amorphous HfO2 with 6.7 OH per nm², surface Hf atom (bonded to 7 O, and to F of the adsorbate; 3.7 Å below the adsorbate-free surface's top heavy atom) beside intact adsorbed ClF3, coverage 0.84 per nm² by r2SCAN ΔSCF on r2SCAN+rVV10 geometries (remark: its lab check passed, but had no case like this; one small patch, and a learned potential made the glass; at best metastable, as a reacted form is lower; less sure for a transition metal in a compound) => Hf 4f7/2 chemical shift referenced to the substrate's own Hf 4f7/2 line 0.57 eV, ΔBE_initial(Hf 4f7/2) vs. substrate peak 0.58 eV, final-state (screening) contribution to the Hf 4f7/2 binding energy shift from the substrate line -0.01 eV